Task: estimate the r²SCAN result for a Ga atom (bonded to 4 O; 2.87 Å from the defect) at an O vacancy holding two H (charge 0; as two H on metals; the missing O was bonded to 1 Ga and 3 Zn; nearest metals Ga at 1.9 Å, Zn at 2.0 Å, Zn at 2.0 Å, Zn at 2.3 Å and Ga at 3.4 Å) in amorphous In-Ga-Zn oxide (In:Ga:Zn = 1:3:6) (remark: not checked against measurements; a learned potential made the glass; with the core hole its sign may differ).
Answer: initial-state Ga 1s binding-energy shift (relative to its element's mean in the defect-free film) 0.41 eV and initial-state Ga 1s binding-energy shift (relative to the same atom without the defect) 0.03 eV

Q: What does r2SCAN+rVV10 give for vacancy-containing BaTiO3 perovskite (1 Ba-site and 1 O-site vacancy in 8 formula units) (lowest arrangement found, stress-free, space group Cm, pseudocubic axes a ≤ b ≤ c) (remark: this method missed its lab check; the cell is polar, so this may be a frozen ferroelectric's response)?
A: The soft-mode frequency along a is 196 cm-1, the soft-mode frequency along b is 196 cm-1, the soft-mode frequency along c is 168 cm-1, the soft-mode share of the ionic permittivity along a is 0.18, the soft-mode share of the ionic permittivity along b is 0.18 and the soft-mode share of the ionic permittivity along c is 0.18.

Q: What does r2SCAN-D4//ωB97X-D3(BJ) give for the gas-phase dissociative ionization e⁻ + SiH3(NMe2) → SiH2(NMe2) + H⁺ + 2 e⁻ (remark: not checked against measurements)?
A: The thermochemical threshold energy at 0 K is 17.16 eV.

Task: estimate the r²SCAN result for an O atom (bonded to 2 In and 1 Ga; 3.09 Å from the defect) at interstitial H (charge -1; as a hydroxyl; nearest metals In at 2.6 Å, In at 2.7 Å, In at 2.8 Å, In at 2.9 Å and In at 3.1 Å) in In-Ga-O in the amorphous phase (In:Ga at. ratio 3:1) (remark: not checked against measurements; a learned potential made the glass; it may ionize in a larger cell; metals trap two of the electrons, and in HSE06 such forms are almost never as stable as charge +1; without the cell's charged background, about 0.2 eV higher per unit of positive charge; with the core hole its sign may differ).
Answer: initial-state O 1s binding-energy shift (relative to its element's mean in the defect-free film) -0.30 eV and initial-state O 1s binding-energy shift (relative to the same atom without the defect) -0.13 eV

Q: What does RPBE//rev-vdW-DF2 give for the reaction MoH2(EtCp)2* + O* → MoH2(cyclo[C(CHCH3)CHCHCHCH])(EtCp)* + OH* on Mo(110)?
A: The activation barrier from the separately adsorbed reactants is 1.69 eV.

Q: What does LAK on r2SCAN geometries give for an O atom (bonded to 1 In, 1 Ga and 1 Zn; 3.70 Å from the defect) at an O vacancy holding two H (charge +2; as one H on metal and a hydroxyl; the missing O was bonded to 3 Zn; nearest metals Zn at 1.8 Å, Zn at 2.2 Å, Zn at 2.5 Å, Zn at 3.2 Å and In at 3.7 Å) in melt-quenched amorphous InGaZnO4 (quench rate 270 K/ps) (remark: such values missed their lab check; a learned potential made the glass)?
A: The quadrupole coupling C_Q of ¹⁷O is 4.48 MHz.

Task: estimate the transition-state theory on rev-vdW-DF2//r2SCAN+rVV10 result for the reaction Si3H8(g) → SiH(SiH3)2* + H* (dissociative adsorption; SiH(SiH3)2 goes to the Ge atom and H to the Si atom) at neighbouring atoms of two dimers in one row (bare Si and bare Ge) on clean silicon (001) surface with a 2×1 reconstruction (2.36 nm² cell) (remark: r2SCAN+rVV10 missed its lab check on barriers; a state with two lone dangling bonds may have a lower, spin-polarized form).
Answer: log10 of the rate of crossing the barrier in s⁻¹ (from the gas at 1 Torr, per free site, 400 °C) 2.3, log10 of the rate of crossing the barrier in s⁻¹ (from the gas at 1 Torr, per free site, 600 °C) 2.0, log10 of the rate of crossing the barrier in s⁻¹ (from the gas at 1 Torr, per free site, 800 °C) 1.8, log10 of the rate of crossing the barrier in s⁻¹ (from the gas at 1 Torr, per free site, 1000 °C) 1.7, log10 of the rate constant of crossing the barrier in s⁻¹ (from the adsorbed state, 400 °C) 9.0 and log10 of the rate constant of crossing the barrier in s⁻¹ (from the adsorbed state, 600 °C) 9.8

Q: What does ωB97M-V/SMD//B3LYP-D4 give for the first intermediate in the aqueous cleavage of the Si-N bond of Si(NH2)2F-NHSiH3 (a cluster model of silicon nitride) by water (3 further explicit waters, in pure water, associative path; at this point: adduct)?
A: The Si-N Wiberg bond order (bond to the leaving group) is 0.76, the intrinsic atomic orbital charge on the central Si is 1.80 e, the intrinsic atomic orbital charge on the leaving N is -1.19 e and the Si-O Wiberg bond order (new bond) is 0.32.

Q: What does B2GP-PLYP-D3(BJ)//ωB97X-D3(BJ) give for the gas-phase dissociative ionization e⁻ + ZrCl2(OiPr) → ZrCl2 + OiPr⁺ (rearranged) + 2 e⁻ (remark: not checked against measurements)?
A: The thermochemical threshold energy at 0 K is 11.07 eV.

Task: estimate the r2SCAN+rVV10 result for the etch step PF3(g) → F (on 3 Sr and 1 Ti) + PF2 (on 1 O and 2 Sr) (PF3 breaking its P-F bond) on bare (001) face of tetragonal-phase SrTiO3, terminated by a SrO plane (1.21 nm² cell) (remark: not checked against measurements).
Answer: reaction energy (from the separated reactants to the product) -3.11 eV

Task: estimate the r2SCAN ΔSCF result for a Zn atom (neighbours O at 1.87, 1.97 and 2.03 Å; H at 1.63 Å; nearest metal Zn at 2.60 Å; 1.63 Å from the defect) at an O vacancy holding one H (charge -1; as H on metal; the missing O was bonded to 2 In and 2 Zn; nearest metals Zn at 2.0 Å, Zn at 2.1 Å, In at 2.1 Å, In at 2.3 Å and In at 3.7 Å) in amorphous oxide with a metal composition of In:Ga:Zn = 5:1:6 (remark: not checked against measurements; a learned potential made the glass; metals trap two of the electrons, and in HSE06 such forms are almost never as stable as charge +1; includes a lasting rearrangement of the glass; without the cell's charged background, about 0.2 eV higher per unit of positive charge).
Answer: core-level Zn 2p binding-energy shift (relative to its element's mean in the defect-free film) 0.16 eV

Q: What does rev-vdW-DF2//r2SCAN+rVV10 give for atomic Cl adsorbed on Si(111), with one OH on each top Si atom (coverage 0.87 per nm²) (remark: not checked against measurements; a self-trapped state could be lower; the gap nearly closes, so it's sensitive to the cell and method; an idealized termination)?
A: The adsorption energy (negative if bound) is -2.46 eV and the adsorption energy (against half a free Cl2 molecule) is -1.05 eV.

Task: estimate the scalar-relativistic LDA result for a homonuclear pair of neutral lanthanum atoms in isolation (lowest electronic state found, head-on collision, by centre-of-mass energy) (remark: not checked against measurements).
Answer: distance of closest approach (at 1 eV) 2.051 Å, distance of closest approach (at 3 eV) 1.983 Å, distance of closest approach (at 10 eV) 1.829 Å, distance of closest approach (at 30 eV) 1.610 Å, distance of closest approach (at 100 eV) 1.313 Å and distance of closest approach (at 300 eV) 1.015 Å

Q: What does PBE0-D3(BJ) on r2SCAN+rVV10 geometries give for the reaction Si-O + H2O → Si-OH + H-O of one molecule with one Si-O bond in amorphous SiOₓ with x = 1.5 (modelled as Si44O66) (at one 1.6 Å bond picked as typical, with the attacked Si bonded to 4 O, and the leaving O to 2 Si at an angle of 156° to the bond) (remark: the same calculation in r2SCAN+rVV10 missed its lab check on reaction energies; the glass is a bond-switching model; the attacked bond doesn't fully break)?
A: The reaction energy (from the free gas and the empty glass, negative if favourable) is 0.44 eV.

Task: estimate the r²SCAN result for C on O's site next to interstitial Cu in alpha-Al2O3 [R-3c] (charge -1, C1 symmetry, atom: the defect's C, with 4 Al and 1 Cu as neighbours).
Answer: single-atom (Einstein) wavenumber (stiffest axis, with all other atoms held) 960 cm-1, single-atom (Einstein) wavenumber (middle axis, with all other atoms held) 864 cm-1 and single-atom (Einstein) wavenumber (softest axis, with all other atoms held) 686 cm-1

Q: What does DD-r2SCAN give for the Ge(Zr)–V(O) pair in monoclinic ZrO2 [#14] (in its lowest form at each charge) (remark: the supercell may bias an open shell's anisotropy; not checked against measurements)?
A: The slope of the formation energy with tensile biaxial strain in the (001) plane (charge -1, Fermi level at the valence band top) is -61 meV/% and the slope of the formation energy with tensile strain under uniaxial stress along [100] (charge -1, Fermi level at the valence band top) is -81 meV/%.